r²SCAN run on HfPbO4 [I4_1md, No. 109] finished: lattice parameter along the a axis = 6.917 angstrom, c lattice constant = 6.669 angstrom, average distance between Pb and its 6 nearest neighbours = 2.173 angstrom, average distance between Hf and its 6 nearest neighbours = 2.095 angstrom
r²SCAN run on HfTa2 [P-6m2, No. 187] finished: ρλ perpendicular to the c-axis = 7.612 10⁻¹⁶ Ω m², out-of-plane (c-axis) ρλ product = 11.07 10⁻¹⁶ Ω m²